Computed values

Task: estimate the HSE06 result for Si diffusion at the SiO2/Si(001) interface via the O–Si⁴⁺–O path (model A, hop around site 12, ∠Si–O–Si = 136° and 139°).
Answer: defect formation energy relative to the atom in c-Si 2.80 eV